Computed values

Al2 B1 N3 (space group Cmc21) by MACE-MPA-0+D3(BJ) (machine-learned potential) → formation energy -1.3 eV atom⁻¹
P1 Te2 Ti2 (space group R-3m), free-standing 2D crystal, 1 ML by r2SCAN+rVV10 (remark: doubtful: it includes the strain energy of another functional's geometry) → formation energy -1.0 eV atom⁻¹